Simulation summary

1. reduced-density amorphous InGaZnO4 (ρ = 4.75 g cm⁻³), O atom (bonded to 1 In and 2 Zn at 1.88 to 2.01 Å), pristine, quenched model 8: r²SCAN with semicore states (remark: such values missed their lab check; a learned potential made the glass) quadrupole coupling C_Q of ¹⁷O 5.01 MHz